Computed values

r2SCAN+U run on La2MnCrO6 in P21/c finished: computed bandgap = 0.70 eV
HSE06 run on NaReO4 (sodium rhenium oxide) in No. 215 finished: computed bandgap = 5.78 eV
PBE run on Mg3Pd in Cmcm finished: computed bandgap = 0.00 eV
r2SCAN run on Sr-Zn-Tl compound SrZnTl in No. 194 finished: computed bandgap = 0.00 eV